Calculations on an In atom (bonded to 5 O; 2.55 Å from the defect) at interstitial H (charge +1; as a hydroxyl; nearest metals Zn at 2.4 Å, In at 2.5 Å, Zn at 2.5 Å, In at 2.6 Å and Zn at 2.7 Å) in non-crystalline In–Ga–Zn oxide with [In]:[Ga]:[Zn] = 1:1:4 with HSE06 on r2SCAN geometries (remark: such values missed their lab check, which had only other elements; a learned potential made the glass; includes a lasting rearrangement of the glass) yield a ¹¹⁵In NMR quadrupolar coupling parameter C_Q of 215 MHz. With DFT-r2SCAN, we obtain for an In atom (bonded to 5 O; 3.76 Å from the defect) at interstitial H (charge -1; as a hydroxyl; nearest metals Zn at 2.5 Å, In at 2.6 Å, In at 2.6 Å, In at 2.7 Å and In at 3.1 Å) in amorphous In-Zn oxide (In:Zn = 5:1) (remark: such values missed their lab check, which had only other elements; a learned potential made the glass; it may ionize in a larger cell; metals trap two of the electrons, and in HSE06 such forms are almost never as stable as charge +1; includes a lasting rearrangement of the glass) a ¹¹⁵In NMR quadrupolar coupling parameter C_Q of 219 MHz and an EFG asymmetry parameter η of 0.59. Calculations on an In atom (bonded to 6 O at 2.12 to 2.36 Å) in amorphous In-Ga oxide (In:Ga = 3:1) (defect-free, quenched sample 5) with DFT-r2SCAN (remark: such values missed their lab check, which had only other elements; a learned potential made the glass) yield a ¹¹⁵In NMR quadrupolar coupling parameter C_Q of -155 MHz and an EFG asymmetry parameter η of 0.78. Calculations on an In atom (bonded to 5 O; 2.74 Å from the defect) at an O vacancy with one H 3.4 Å away (charge +1; as H on metal; the missing O was bonded to 1 In and 3 Ga; the metals nearest to the vacant site are Ga at 1.8 Å, Ga at 2.0 Å, Ga at 2.2 Å, In at 2.7 Å and Ga at 3.3 Å) in a-InGaO (In:Ga = 1:2) with DFT-r2SCAN (remark: such values missed their lab check, which had only other elements; a learned potential made the glass) yield a ¹¹⁵In NMR quadrupolar coupling parameter C_Q of 248 MHz and an EFG asymmetry parameter η of 0.45. Calculations on an In atom (with a share of the trapped electrons; neighbours O at 2.08, 2.13, 2.27 and 2.44 Å; nearest metal In at 2.90 Å; 1.73 Å from the defect) at an O vacancy (charge 0; the missing O was bonded to 3 In; nearest metals In at 1.7 Å, In at 2.1 Å, In at 2.5 Å, In at 3.1 Å and In at 3.1 Å) in non-crystalline In–Ga–Zn oxide with [In]:[Ga]:[Zn] = 4:1:1 with DFT-r2SCAN (remark: such values missed their lab check, which had only other elements; a learned potential made the glass; it may ionize in a larger cell) yield a ¹¹⁵In NMR quadrupolar coupling parameter C_Q of 224 MHz and an EFG asymmetry parameter η of 0.36. With LAK on r2SCAN geometries, we obtain for an In atom (with a share of the trapped electrons; neighbours O at 2.14, 2.15, 2.26 and 2.42 Å; nearest metal In at 2.84 Å; 2.02 Å from the defect) at an O vacancy holding one H (charge -1; as H on metal; the missing O was bonded to 3 In and 1 Zn; nearest metals In at 1.6 Å, In at 2.0 Å, Zn at 2.3 Å, In at 2.7 Å and In at 3.6 Å) in amorphous In-Zn oxide (In:Zn = 1:3) (remark: such values missed their lab check, which had only other elements; a learned potential made the glass; it may ionize in a larger cell; metals trap two of the electrons, and in HSE06 such forms are almost never as stable as charge +1; the sign means little, as η is near 1) a ¹¹⁵In NMR quadrupolar coupling parameter C_Q of 222 MHz and an EFG asymmetry parameter η of 0.91. Calculations on an In atom (neighbours O at 2.06, 2.08, 2.08, 2.13 and 2.26 Å; nearest metal In at 3.10 Å; 2.07 Å from the defect) at an O vacancy (charge +2; the missing O was bonded to 2 In and 2 Ga; nearest metals In at 2.1 Å, Ga at 2.2 Å, In at 2.2 Å, Ga at 2.5 Å and Ga at 3.7 Å) in a-InGaO (In:Ga = 2:1) with HSE06 on r2SCAN geometries (remark: such values missed their lab check, which had only other elements; a learned potential made the glass) yield a ¹¹⁵In NMR quadrupolar coupling parameter C_Q of -169 MHz and an EFG asymmetry parameter η of 0.86. Calculations on an In atom (bonded to 5 O; to 6 O without the defect; 2.54 Å from the defect) at an O vacancy holding one H (charge +1; as H on metal; the missing O was bonded to 1 In and 3 Ga; nearest metals Ga at 1.9 Å, Ga at 2.1 Å, Ga at 2.5 Å, In at 2.5 Å and Ga at 3.2 Å) in non-crystalline In–Ga–Zn oxide with [In]:[Ga]:[Zn] = 1:4:1 with DFT-r2SCAN (remark: such values missed their lab check, which had only other elements; a learned potential made the glass) yield a ¹¹⁵In NMR quadrupolar coupling parameter C_Q of 215 MHz and an EFG asymmetry parameter η of 0.45. Calculations on an In atom (bonded to 6 O; 3.74 Å from the defect) at an O vacancy holding one H (charge -1; as H on metal; the missing O was bonded to 2 In and 2 Zn; nearest metals Zn at 1.9 Å, In at 2.1 Å, In at 2.3 Å, Zn at 2.7 Å and Zn at 3.2 Å) in amorphous In-Zn oxide (In:Zn = 1:2) with HSE06 on r2SCAN geometries (remark: such values missed their lab check, which had only other elements; a learned potential made the glass; it may ionize in a larger cell; metals trap two of the electrons, and in HSE06 such forms are almost never as stable as charge +1) yield a ¹¹⁵In NMR quadrupolar coupling parameter C_Q of 239 MHz. With HSE06 on r2SCAN geometries, we obtain for an In atom (bonded to 6 O; 2.87 Å from the defect) at interstitial H (charge -1; as a hydroxyl; nearest metals Zn at 2.3 Å, In at 2.5 Å, In at 2.7 Å, In at 2.8 Å and In at 2.9 Å) in a-InZnO (In:Zn = 2:1) (remark: such values missed their lab check, which had only other elements; a learned potential made the glass; it may ionize in a larger cell; metals trap two of the electrons, and in HSE06 such forms are almost never as stable as charge +1) a ¹¹⁵In NMR quadrupolar coupling parameter C_Q of -163 MHz. Calculations on an In atom (bonded to 5 O; 3.35 Å from the defect) at an O vacancy (charge +2; the missing O was bonded to 1 In and 2 Ga; nearest metals In at 2.4 Å, Ga at 2.9 Å, In at 3.3 Å, Ga at 3.4 Å and Ga at 3.5 Å) in a-InGaO (In:Ga = 1:1) with DFT-r2SCAN (remark: such values missed their lab check, which had only other elements; a learned potential made the glass; includes a lasting rearrangement of the glass) yield a ¹¹⁵In NMR quadrupolar coupling parameter C_Q of 205 MHz and an EFG asymmetry parameter η of 0.49. Calculations on an In atom (bonded to 5 O and 1 H; to 6 O without the defect; 2.12 Å from the defect) at an O vacancy holding one H (charge +1; as H on metal; the missing O was bonded to 2 In and 2 Zn; nearest metals Zn at 1.9 Å, Zn at 1.9 Å, In at 2.1 Å, In at 2.5 Å and Zn at 3.7 Å) in non-crystalline In–Ga–Zn oxide with [In]:[Ga]:[Zn] = 3:1:1 with LAK on r2SCAN geometries (remark: such values missed their lab check, which had only other elements; a learned potential made the glass) yield a ¹¹⁵In NMR quadrupolar coupling parameter C_Q of -202 MHz.